Computed values

crystal & space group & system & functional & remark & result \\
\hline
Cu2WO4 & P-1 & O vacancy, site 2i at 0.49 0.45 0.66, in the growth that favours it most & r2SCAN with HSE06 band edges & further charges may be stable & energy of formation for net charge +1 with the electron chemical potential at the VBM 1.70 eV; energy of formation for net charge 0 with the electron chemical potential at the VBM 2.85 eV \\
scandium oxysulfide & P6$_3$/mmc & N-for-S substitution, under the most favorable growth conditions for the defect & r2SCAN with HSE06 band edges & - & energy of formation for net charge +1 with the electron chemical potential at the VBM 3.31 eV; energy of formation for net charge 0 with the electron chemical potential at the VBM 3.06 eV; energy of formation for net charge -1 with the electron chemical potential at the VBM 4.20 eV \\
Mn$_3$Pt(101) slab & I4/mmm & Mn-terminated, with Mn and Pt beneath and, on the other side, Mn-terminated, with Pt beneath & r2SCAN & - & average surface energy 1.77 J m⁻²; average tensile surface stress (τ$_{11}$ + τ$_{22}$)/2 1.5 N/m \\
Ag$_2$P$_2$S$_{11}$Ti$_2$(001) slab & Pnma & terminated by 2 S, with 2 Ag beneath, from the bulk band edges & HSE06 & - & ionization potential (IP) 6.23 eV \\
GdKO$_3$Pd(100) slab & C2/m & O-terminated, with GdO beneath, from the bulk band edges & r2SCAN & - & ionization potential (IP) 3.48 eV \\
O$_4$TaV(110) slab & C2/m & O-terminated, with O and V beneath & r2SCAN+U & - & site-projected magnetic moment of the outermost V atoms 1.47 μB \\
gamma-lithium iodate(010) slab & - & O-terminated, with O beneath, from the bulk band edges & HSE06 & - & ionization potential (IP) 8.40 eV \\
BaCaAg & P21/c & (010) surface, ending in Ca over Ba & r2SCAN & - & WF 2.50 eV \\